1. rocksalt MgO, B–Ga complex (B_Mg–Ga_Mg), defect charge +2, Cs point symmetry: HSE06 at r2SCAN's lattice mean distance from B to 3 O neighbours (for the defect's B) 1.401 Å